Calculated properties

With DD-PBE0 on HSE06 geometries, we obtain for Y on Al's site next to Zr on Al's site in alpha-Al2O3 (R-3c) (charge 0, spin 1/2, about C3 symmetry, nucleus: Al with 6 O at 1.82 to 1.99 Å, 2.91 Å from the atom with the most spin, mean of 3 alike) an e²qQ/h of ²⁷Al of 3.68 MHz and a site spin magnetisation (Voronoi-cell integration) of 0.002 electrons.
With DD-PBE0 on HSE06 geometries, we obtain for the beryllium–beryllium complex (Be_Al–Be_Al) in w-AlN (charge -1, spin 1/2, about Cs symmetry, nucleus: Al with 4 N at 1.87 to 1.91 Å, 1.88 Å from the atom with the most spin, mean of 2 alike) an e²qQ/h of ²⁷Al of 4.34 MHz and a site spin magnetisation (Voronoi-cell integration) of 0.001 electrons.